| Crystal | Space group | System | Functional | Remark | Result |
|---|---|---|---|---|---|
| orthorhombic La4SbSe2S | Imma, No. 74 | neutral Sb on the S site (Sb_S), 32-atom cell, from the pure elements | WC | doubtful: it includes the strain energy of another functional's geometry | formation energy 1.8 eV |
| monoclinic CsAsH | C2/m, No. 12 | (010) slab, 8.5 Å film | PET-OMAD-S (machine-learned potential) | - | surface energy 0.3 J/m2 |
| triclinic AuAg5Zn6 | P-1, No. 2 | - | r2SCAN | doubtful: the k-mesh, or the interpolation on it, may be too coarse | density of states within about 0.4 eV of the Fermi level 0.225 states/eV per atom |
| MgPb2Se3 | P-3m1 | (10-10) surface, 7.2 Å film | HSE06 | - | ionization energy 5.2 eV |
| CaCuSn | P4/nmm | - | r2SCAN+rVV10 | - | density of states within about 0.4 eV of the Fermi level 0.451 states/eV per atom |
| hexagonal Ti4AuZnC2 | P-6m2, No. 187 | (11-20) slab, 6.1 Å film | r2SCAN | - | density of states within about 0.2 eV of the Fermi level 0.644 states/eV per atom |
| AlCu | P21/m | (010) surface, 10.0 Å film | PBEsol | - | density of states within about 0.2 eV of the Fermi level 0.367 states/eV per atom |
| hexagonal WCo5 | P-62m, No. 189 | - | HSE06 | - | theoretical band gap 0.0 eV |
| rhombohedral HgZn2S3 | R3m, No. 160 | (11-20) slab, 7.8 Å film | PBEsol | - | surface energy 0.3 J/m2 |
| orthorhombic ordered Hg0.4Zn0.6S | Imm2, No. 44 | - | PBEsol | - | transverse speed of sound in a polycrystal 2.075 km/s; elastic Debye temperature 249.7 K |
| tetragonal Ca2Cu3NiAs4 | P-4m2, No. 115 | Au substitutional on Cu (Au_Cu) (4-fold site), 1 in 12 | r2SCAN | - | density of states within about 0.4 eV of the Fermi level 0.416 states/eV per atom |
| hexagonal Zr5Al | P-62m, No. 189 | - | HSE06 | - | density of states within about 0.4 eV of the Fermi level 0.579 states/eV per atom |
| triclinic CsHS2O7 | P-1, No. 2 | (010) slab, 7.6 Å film | r2SCAN | - | electron affinity 1.9 eV |
| Cu2Te | C2/m | neutral Te vacancy, 24-atom cell | HSE06+D3(BJ) | - | density of states within about 0.4 eV of the Fermi level 0.196 states/eV per atom |
| monoclinic Zr2RhAu6 | C2/m, No. 12 | (010) slab, 7.7 Å film | PET-OMAD-S (machine-learned potential) | - | surface energy 1.7 J/m2 |
| trigonal Mg6Pd2Cu | P-3m1, No. 164 | (11-20) slab, 9.1 Å film | optB88-vdW | doubtful: it includes the strain energy of another functional's geometry | surface energy 0.9 J/m2 |